Computed values

When Ta2MgO6 [P42/mnm, No. 136] is calculated with DFT-LDA, the electron band mass is 1.36 m₀.
We ran r2SCAN meta-GGA on TaLiS3 [Pnma, No. 62] (biaxially strained by +2% in the (010) plane) and found that its electron band mass is 0.84 m₀.
When ScSiGeTaO8 [I-4m2] (+2.4% biaxial strain in the (001) plane) is calculated with r2SCAN+rVV10 (remark: doubtful), the electron band mass is 2.38 m₀.
We ran vdW-DF-cx on Ruddlesden-Popper Sr2TiO4 [I4/mmm] (+1% biaxial strain in the (001) plane) (remark: doubtful: the differences between the cells may be largely numerical noise or rounding) and found that its electron band mass is 0.61 m₀.
When β-CuCNS [R3m, No. 160] (uniaxial [11-20] strain of +1.6%, laterally clamped) is calculated with HSE06 hybrid DFT, the electron band mass is 0.51 m₀.
When 2H-WTe2 [P63/mmc] (at 3 GPa) is calculated with r2SCAN+rVV10, the electron band mass is 0.39 m₀.
When BiTiBaNaO6 [F-43m, No. 216] is calculated with mBJ, the electron band mass is 0.33 m₀.
When a sheet of Ge2Bi2Se5 (-0.5% biaxial strain in its plane) is calculated with TPSS, the electron band mass is 0.12 m₀.
We ran vdW-DF-cx on RhCs3ClF5 [Cm, No. 8] (remark: doubtful) and found that its electron band mass is 3.49 m₀.
We ran DFT-LDA on Cs6OSe2 [P-3m1, No. 164] and found that its electron band mass is 0.33 m₀.
When C2H6S6 [P21/c] is calculated with rVV10, the electron band mass is 2.00 m₀.
When Na2GeMoN4 [I-4] is calculated with DFT (PBEsol), the electron band mass is 0.68 m₀.
When ilmenite-type ZnGeO3 (+1.5% [0001]/[1-100] shear strain) is calculated with HSE06 hybrid DFT, the electron band mass is 0.27 m₀.
We ran N12 on C2H8ZnN2O4Te2 [P21/c, No. 14] (at 8 GPa) (remark: doubtful) and found that its electron band mass is 0.97 m₀.
When AlAgSiTe4 [I-4, No. 82] (uniaxially strained by +0.8% along [001]) is calculated with DFT (PBEsol), the electron band mass is 0.39 m₀.
When PbCaSr [Pnma, No. 62] (+3.6% [010]/[001] shear strain) is calculated with DFT-LDA (remark: doubtful: the gap is so narrow that the bands may be inverted), the electron band mass is 0.13 m₀.
When C12H14N4O6Zn [P-1, No. 2] (at 2 GPa) is calculated with r2SCAN+D4, the electron band mass is 1.57 m₀.
We ran TASK on C2H8N2 [P21/c] and found that its electron band mass is 0.66 m₀.
When ordered Mg0.5Cd0.5Se [Amm2, No. 38] is calculated with WC, the electron band mass is 0.16 m₀.
We ran r2SCAN meta-GGA on AgLuBaS3 [Cmcm, No. 63] (biaxially strained by -1% in the (001) plane) and found that its electron band mass is 0.63 m₀.
When MgSr2O2I2 [C2/m, No. 12] is calculated with DFT (PBEsol), the electron band mass is 0.29 m₀.
When SnSrTeO6 [P312, No. 149] is calculated with DFT (PBEsol), the electron band mass is 0.42 m₀.
We ran MS-PBEl on MnCuRbTe2 [I-4m2, No. 119] and found that its electron band mass is 1.27 m₀.
When ordered MgS0.5Se0.25Te0.25 [P4/mmm, No. 123] is calculated with DFT (PBEsol), the electron band mass is 0.29 m₀.
When C4F6 [R-3m] (at 1.5 GPa) is calculated with HSE06+D3 (remark: doubtful), the electron band mass is 5.34 m₀.
We ran r2SCAN+D3(BJ) on chlorothiazide form I (C7H6ClN3O4S2) (biaxially strained by +1.5% in the (001) plane) (remark: doubtful: two programs disagree under rVV10) and found that its electron band mass is 4.60 m₀.
When ordered Na2Li2Hf0.5Zr0.5O4 [P-1, No. 2] is calculated with DFT (PBEsol), the electron band mass is 0.57 m₀.
When Pb4H6Cl10Si4 [P-1, No. 2] (at 3 GPa) is calculated with r2SCAN+D3(BJ), the electron band mass is 0.53 m₀.
We ran HSE06 hybrid DFT on ZnMg3CsPAs2 [Pmm2, No. 25] (biaxially strained by -0.5% in the (010) plane) and found that its electron band mass is 0.31 m₀.
When ordered CsTa0.25Nb0.75N2 [P-4, No. 81] is calculated with LAK, the electron band mass is 0.44 m₀.
We ran rev-vdW-DF2 on Hf3S5Se [Cm, No. 8] (+2.25% [010]/[100] shear strain) (remark: doubtful) and found that its electron band mass is 0.54 m₀.
When C20H20S2 [P-1, No. 2] (at 1 GPa) is calculated with DFT-LDA (remark: doubtful), the electron band mass is 2.96 m₀.